Computed values

compound & system & method & remark & Fermi level above the amorphous Si$_{3}$N$_{4}$ VBM at which charge states +1 and 0 have equal formation energy [eV] & E$_{C}$ − E$_{t}$ (+1/0, a-Si$_{3}$N$_{4}$) [eV] & Fermi level above the amorphous Al$_{2}$O$_{3}$ VBM at which charge states +1 and 0 have equal formation energy [eV] & E$_{C}$ − E$_{t}$ (+1/0, a-Al$_{2}$O$_{3}$) [eV] \\
\hline
H interstitial near the amorphous Al$_{2}$O$_{3}$/amorphous Si$_{3}$N$_{4}$ interface & d = 1.1 Å from interface 2 into a-Si$_{3}$N$_{4}$, bonding: 1 O (q = +1), 1 Al + 1 Si (q = -1) & HSE & one site in one model; a metastable level; its depth differs with its charge; this method missed its lab check & 2.43 & 2.01 & 4.57 & 0.87 \\